DFT results

MoTaCN (P31m) by r2SCAN => theoretical density 11.17 g/cc, average nearest-neighbor distance ⟨dNN⟩ 2.061 Å, lattice parameter a 5.209 Å, lattice constant c 5.749 Å, average distance from the Mo site to its first coordination shell 2.121 Å
La2ScInO6 (R-3) by LDA (remark: doubtful: it includes the strain energy of another functional's geometry) => formation energy per atom -3.3 eV per atom
In6NbSbTe4 (C2/m) by r2SCAN => formation energy per atom -0.1 eV per atom
NiCu3Ag2 (P-3m1) by EAM (force field) (remark: without LO-TO splitting) => top zone-centre optical mode 260 cm⁻¹
Al6AsP3Sb2 (P1) by PBEsol => lowest zone-center optical phonon frequency (negative if imaginary) 65.26 cm⁻¹
HfRuRhIn (F-43m) by SG4 => theoretical bandgap energy 0.0 eV
AgMg2GaO4 (I-42m), +3.38% [001]/[100] shear strain by DD-PBE0 => theoretical smallest direct gap 3.817 eV
Ba2Ag2SeTeF2 (P4mm) by PBEsol => compression modulus 52 GPa
LaTiN2 (P4/mmm), with the lattice vectors of LaMoN2 by HSE06 => average DOS within approximately ±0.2 eV of the Fermi level 0.220 states/eV per atom, mean Fermi velocity ⟨vF⟩ 4.748 10⁵ m/s
TiZrCN (R3m) by rev-vdW-DF2 => average DOS within approximately ±0.2 eV of the Fermi level 0.308 states/eV per atom, mean Fermi velocity ⟨vF⟩ 6.518 10⁵ m/s
BaGa2O4 (P6322) by r2SCAN => V/N 16 Å³ per atom
Sr9Te2Se (C2/m), with the lattice vectors of Ba9Te2Se by MACE-MPA-0 (machine-learned potential) => lowest zone-center optical phonon frequency (negative if imaginary) 33.69 cm⁻¹
SrCaNCl (R-3m) by LDA => theoretical bandgap energy 2.0 eV
Ti3InN (Pm-3m), +2% biaxial strain in the (001) plane by vdW-DF3-opt1 => V/N 15 Å³ per atom
Sr2CdH6 (Fm-3m) by PBEsol => compression modulus 43 GPa
PtNiTe4 (P2/m) by LDA (VWN) => average DOS within approximately ±0.2 eV of the Fermi level 0.500 states/eV per atom
PoO2 (Fm-3m), +3% equibiaxial strain in (001) by SOGGA => lowest zone-center optical phonon frequency (negative if imaginary) 56.74 cm⁻¹
Hf2IrPd (I4/mmm) by PBEsol => V/N 17 Å³ per atom
InGaAlAs3 (P3m1), [0001] axis strained uniaxially by +3% by r2SCAN => lattice parameter a 4.086 Å, lattice constant c 10.41 Å, theoretical density 4.813 g/cc, average nearest-neighbor distance ⟨dNN⟩ 2.511 Å, distance from indium to the closest atom in its first coordination shell 2.592 Å, maximum distance from In to its first-shell neighbors 2.685 Å
InAl5As3P3 (P3m1), -3% equibiaxial strain in (0001) by PET-OMAD-S (machine-learned potential) => V/N 21 Å³ per atom
Rb2AsI5 (I4mm) by r2SCAN => theoretical density 3.887 g/cc, average nearest-neighbor distance ⟨dNN⟩ 3.075 Å, lattice parameter a 8.595 Å, lattice constant c 10.18 Å, average distance from the I site to its first coordination shell 2.823 Å
Zr2CoSi2 (Immm) by PBEsol => theoretical bandgap energy 0.0 eV
KAlS2 (R-3m) by HSE06 => V/N 20 Å³ per atom
Cu2SnTe3 (Cm) by N12 => V/N 28 Å³ per atom